triclinic ZnGe<sub>2</sub>(NH<sub>3</sub>)<sub>2</sub>(CH<sub>3</sub>)<sub>2</sub>SeS<sub>3</sub>(100) slab (space group P1, triclinic) by DFT (r2SCAN) (remark: may be polar) -> surface energy per unit area 0.2 J m⁻²
monoclinic BiBaSbSe<sub>2</sub> (space group P2<sub>1</sub>/m, monoclinic) by DFT (r2SCAN) -> cell volume per atom 35 Å^3/atom
trigonal AlCr<sub>2</sub>(10-11) slab (space group P-3m1, trigonal) by r2SCAN+rVV10 -> work function Φ 3.8 eV
LiMnP (space group P4/nmm) by hybrid DFT (HSE06) -> cell volume per atom 17 Å^3/atom
CaFe2O4-type TiCrNaO<sub>4</sub> by r2SCAN+U -> cell volume per atom 10 Å^3/atom
orthorhombic CrMoC<sub>2</sub> (space group Pmm2, orthorhombic) by the RPA on formation and cohesion (on r2SCAN's orbitals) -> E<sub>f</sub> (RPA) -0.04 eV/atom, RPA cohesive energy 6.08 eV/atom
tetragonal Tc<sub>8</sub>Sr<sub>7</sub>O<sub>24</sub> (space group P-4m2, tetragonal) by DFT (r2SCAN) -> bulk modulus B 187 GPa
orthorhombic Mg<sub>2</sub>PbO<sub>4</sub> (space group Pnma, orthorhombic) by hybrid DFT (HSE06) -> calculated band gap E<sub>g</sub> 2.2 eV
orthorhombic WSn<sub>2</sub>O<sub>4</sub> (space group Pnc2, orthorhombic) by PET-MAD, harmonic, on a structure that the potential relaxed and DFT didn't -> lowest Γ-point optical phonon frequency from a machine-learned potential (negative if imaginary) 10 cm^-1, MLIP highest zone-center phonon frequency without the non-analytical correction 879 cm^-1, MLIP-predicted frequency of the softest cell-doubling mode (negative for an unstable mode) 4 cm^-1, most negative phonon frequency (MLIP, 0 if no imaginary modes) 0 cm^-1, highest phonon wavenumber calculated with a machine-learning force field 879 cm^-1, mean phonon frequency ⟨ω⟩ (MLIP) 282 cm^-1
cubic CoFe<sub>3</sub>Ti<sub>4</sub>Sb<sub>4</sub> (space group P-43m, cubic) by DFT (r2SCAN) -> bulk modulus B 112 GPa
tetragonal W<sub>2</sub>Ca<sub>2</sub>O<sub>7</sub> (space group I4<sub>1</sub>/a, tetragonal) by r2SCAN+U -> ΔH<sub>f</sub> -2.7 eV/atom
tetragonal ZrSc<sub>3</sub>N (space group P4/nmm, tetragonal) by DFT (r2SCAN) -> cell volume per atom 19 Å^3/atom
VB2O4 (space group C2/c), start: r²SCAN by DFT (r2SCAN) -> E<sub>g</sub> (r2SCAN starting point of G0W0) 2.94 eV
rhombohedral MoV<sub>3</sub>O<sub>6</sub> (space group R3, rhombohedral) by r2SCAN+U -> net magnetization per magnetic atom after relaxation of the spin directions 0.00 Bohr magnetons
cubic La<sub>3</sub>BaO<sub>3</sub> (space group Pm-3m, cubic) by DFT (r2SCAN) -> density 6.80 g/cc, energy above the lowest-energy combination of other phases 200 meV/atom, E<sub>coh</sub> per atom 5.62 eV/atom, DOS at the Fermi level 0.60 per eV per atom
orthorhombic Al<sub>2</sub>MnBeO<sub>6</sub> (space group Pnma, orthorhombic) by hybrid DFT (HSE06) -> calculated direct band gap 3.71 eV, density 4.23 g/cc, energy above the lowest-energy combination of other phases 15 meV/atom
BiGa3O6 (space group P212121), no spin by r2SCAN+U+rVV10 -> density 7.79 g/cc
orthorhombic Sn<sub>2</sub>V (space group Fddd, orthorhombic) by DFT (r2SCAN) -> largest site-resolved magnetic moment 1.93 Bohr magnetons, μ_0M_s 0.00 T, absolute spin polarisation at the Fermi level 0.00 %, FM stabilisation energy against the most favourable competing order -74.3 meV per magnetic atom
trigonal CrAlCu<sub>2</sub>O<sub>4</sub> (space group P-3m1, trigonal) by r2SCAN+U -> shear modulus G 68 GPa, E-modulus 181 GPa
ScFe3Rh4 (space group Im-3m), double counting: fixed, bands: r2scan, kelvin: 600 by r2SCAN+DMFT at 600 K with a fixed double counting, paramagnetic -> DMFT bandgap E<sub>g</sub> in the PM phase 0.0 eV, largest long-lived local moment along one axis in paramagnetic DMFT 2.80 Bohr magnetons, maximum root-mean-square z component of the instantaneous local moment in DMFT 2.96 Bohr magnetons
Ca3LaCo4N4 (space group P-42m), double counting: fixed, bands: r2scan, kelvin: 600 by r2SCAN+DMFT at 600 K with a fixed double counting -> relative DMFT spectral weight of the magnetic ions at the poorer gap edge (taken as 0 for no gap or a gap set by a wide band) 0.00 %
triclinic Sn<sub>2</sub>CuO<sub>3</sub> (space group P-1, triclinic) by r2SCAN+rVV10 -> ΔH<sub>f</sub> -1.2 eV/atom
tetragonal InZn<sub>2</sub>LiTe<sub>4</sub>(102) slab (space group I-42m, tetragonal) by DFT (r2SCAN) -> surface energy per unit area 0.3 J m⁻²
triclinic AuPdGd<sub>2</sub>Se<sub>5</sub> (space group P-1, triclinic) by r2SCAN+rVV10 -> cell volume per atom 24 Å^3/atom
Br3CoEr3 (space group I4132, no. 214), nonmagnetic calculation by r2SCAN+rVV10 -> density 7.57 g/cc, DOS at the Fermi level 0.376 per eV per atom
NiSi2S5 (space group P21) by r2SCAN+rVV10 -> largest site-resolved magnetic moment 1.42 Bohr magnetons, μ_0M_s 0.00 T, FM stabilisation energy against the most favourable competing order -44 meV per magnetic atom
CaNiScO4 (space group P-1) by r2SCAN+U -> ΔH<sub>f</sub> -2.7 eV/atom
orthorhombic BiTa<sub>7</sub>P (space group Pmmn, orthorhombic) by r2SCAN+rVV10 -> density 14.72 g/cc, energy above the lowest-energy combination of other phases 114 meV/atom, E<sub>coh</sub> per atom 7.36 eV/atom, DOS at the Fermi level 0.73 per eV per atom
Mg2WSe4 (space group P21/c) by r2SCAN+rVV10 -> cell volume per atom 23 Å^3/atom
cubic Ti<sub>4</sub>Pd<sub>3</sub>CaO<sub>12</sub>(301) slab (space group Im-3, cubic) by DFT (r2SCAN) -> surface energy per unit area 1.2 J m⁻²
cubic Pd<sub>4</sub>Fe<sub>12</sub>N<sub>3</sub> (space group Im-3m, cubic), double counting: fixed, kelvin: 600 by r2SCAN+DMFT at 600 K with a fixed double counting -> relative DMFT spectral weight of the magnetic ions at the poorer gap edge (taken as 0 for no gap or a gap set by a wide band) 0.00 %
willemite (Zn<sub>2</sub>SiO<sub>4</sub>), nonmagnetic calculation by r2SCAN+U -> ΔH<sub>f</sub> -2.3 eV/atom [lab value: Zn2SiO4 (willemite, R-3): formation enthalpy = -1636.5 kJ/mol (298 K)]